Simulation summary

formula, space group, system, functional, remark, result
tetragonal Zn2AlTe4, P-42m, -, optB86b-vdW, -, density of states within about 0.4 eV of the Fermi level 0.551 states/eV per atom
cubic Sr2TiTaO6, Fm-3m, "La_Sr, sublattice concentration 1/8", HSE, -, density of states within about 0.4 eV of the Fermi level 0.198 states/eV per atom
MoAl5, P6322, "Pd substituting for Al (site 3 of 3), 1 in 40", r2SCAN+D3(BJ)-ATM, -, density of states within about 0.4 eV of the Fermi level 0.229 states/eV per atom
tetragonal Ti4Al5, I4/mmm, "V_Al× (next to 6 Al and 6 Ti), periodic cell with 27 atoms", mBEEF, -, density of states within about 0.4 eV of the Fermi level 0.731 states/eV per atom
trigonal TaSn2Pt2Se10, P-3m1, "Ta_Sn×, periodic cell with 45 atoms", MS1, -, density of states within about 0.4 eV of the Fermi level 0.222 states/eV per atom
γ-MoC, P-6m2, "N_C, sublattice concentration 1/18", HSE, -, density of states within about 0.4 eV of the Fermi level 0.146 states/eV per atom
Fe2Ga2S5, -, two-dimensional crystal, HSE, "doubtful: the cells may be in different spin or electronic states, so their differences needn't come from the stated change", density of states within about 0.4 eV of the Fermi level 0.000 states/eV per atom
trigonal AuAl, P-31m, "Cd_Al, sublattice concentration 1/18", rev-vdW-DF2, -, density of states within about 0.4 eV of the Fermi level 0.226 states/eV per atom
ZrPdAg, P63/mmc, "neutral Zr-on-Pd antisite, 36-atom cell", r²SCAN, -, density of states within about 0.4 eV of the Fermi level 0.714 states/eV per atom
monoclinic Zr5S8, C2/m, "V_Zr× (site 2 of 3), periodic cell with 26 atoms", WC, -, density of states within about 0.4 eV of the Fermi level 0.337 states/eV per atom
cubic Ag7Sn, Fm-3m, "C_i×, periodic cell with 32 atoms", r2SCAN+SOC, -, density of states within about 0.4 eV of the Fermi level 0.253 states/eV per atom
MoPt6Ni5, Cmmm, "neutral Pt vacancy (next to 2 Mo, 6 Ni and 4 Pt), 36-atom cell", r²SCAN, -, density of states within about 0.4 eV of the Fermi level 0.905 states/eV per atom; spin polarisation near the Fermi level -39.61 %; net spin moment of the cell 12.19 μB; largest spin moment on one atom 0.918 μB
Mn3Co5Ni2, P4mm, -, PBEsol+SOC, not the ground state, "density of states within about 0.4 eV of the Fermi level 1.412 states/eV per atom; largest spin moment on one atom 1.641 μB; largest orbital moment on one atom, in size 0.075 μB"
hexagonal LaRhGa, P6_3/mmc, "V_La×, periodic cell with 24 atoms", AM05, "doubtful: the average over energy may be far from the value at the Fermi level itself, and can even change the other way", density of states within about 0.4 eV of the Fermi level 0.706 states/eV per atom
rhombohedral Ba2SrAg, R3m, -, GGA-PBEsol, -, density of states within about 0.4 eV of the Fermi level 1.240 states/eV per atom
monoclinic Pt5Ag6, Cm, "Al_Pt (next to 8 Ag and 4 Pt), sublattice concentration 1/15", HSE12s, -, density of states within about 0.4 eV of the Fermi level 0.348 states/eV per atom